DFT results

DFT-PBE gives Nb5FeSn2 (I4/mcm) a unit-cell edge length a of 10.78 Å and a unit-cell edge length c of 5.055 Å.

PBE+D3(BJ) gives V3ReS8 (P-6m2) (at 1.5 GPa) a unit-cell edge length a of 3.126 Å, a unit-cell edge length c of 22.68 Å, a theoretical density of 5.153 g cm⁻³, a mean NN distance of 2.347 Å and a mean bond length between the V site and its 6 nearest neighbours of 2.334 Å.

DFT-r2SCAN predicts that Mo2WNbTa2 (Cmm2) has a unit-cell edge length a of 3.221 Å, a unit-cell parameter b of 4.622 Å, a unit-cell edge length c of 13.47 Å, a theoretical density of 13.75 g cm⁻³, a mean NN distance of 2.758 Å and a shortest bond length from Nb to its first coordination sphere of 2.765 Å.

PBE+U predicts that MnSr2B2O6 (P2_1/c) has a unit-cell edge length a of 6.171 Å, a unit-cell parameter b of 8.716 Å, a unit-cell edge length c of 6.389 Å and a ∠(a, c) of the conventional cell of 118.9 degrees.